Computed values

Crystal; Symmetry; Theory; Remark; Energy of mixing from HfZrTiNi4As4 and HfZrTiNi4P4 in the Pm structure [meV/atom]
HfZrTiNi4As2P2; Pm; LDA; doubtful: it includes the strain energy of another functional's geometry; -19.02
HfZrTiNi4As3P; Pm; BEEF-vdW; doubtful: it includes the strain energy of another functional's geometry; 5.491